First-principles data

Task: estimate the rev-vdW-DF2 result for the (112̄0) surface of rhombohedral SnSiGe₂ in R3m (4.2 Å film, hydrogen-capped).
Answer: calculated minimum direct energy gap 1.943 eV

Q: What does HSE06@PBE give for the (010) surface of BaAg2SnSe4 in I222 (7.7 Å film)?
A: The calculated minimum direct energy gap is 2.436 eV.

Q: What does hybrid DFT (HSE06) give for the (100) surface of tetragonal SnPbSe₂ in P4/nmm (4.3 Å film)?
A: The calculated minimum direct energy gap is 2.002 eV.

Task: estimate the HSE06@PBE result for an atomically thin sheet of orthorhombic In₂Te₅ in Cmc2₁ (2 layers).
Answer: calculated minimum direct energy gap 1.547 eV